DFT (r2SCAN) predicts that Ga₂AlP₃ (space group #9) has a modulus of rigidity of 55 GPa and a Young's modulus of 138 GPa.
hybrid DFT (HSE06) predicts that Li₁₈ScHf₃Zr₅N₁₇ (space group #1) has a computed band gap in the presence of spin-orbit coupling of 1.71 eV.